Compound	Space group	System	Theory	⁶⁷Zn electric quadrupole coupling e²qQ/h [MHz]	Atomic spin population (Voronoi partitioning) [electrons]
ZnO	-	nearest-neighbor Cu_Zn–Hᵢ pair, charge +1, spin 1/2, about Cs symmetry, nucleus: Zn with 4 O at 1.96 to 2.02 Å, 3.04 Å from the atom with the most spin, mean of 2 alike	r2SCAN on HSE06 geometries	7.42	0.002
InGaZnO₄	P2/m	Zn_In, Ga and Zn ordered in rows, charge 0, spin 1/2, on the In site with 6 O at a mean 2.19 Å, about C2h symmetry, nucleus: Zn with 4 O at 1.97 to 2.00 Å, 2.0 Å from the atom with the most spin, mean of 4 alike	DD-PBE0 on HSE06 geometries	6.17	0.006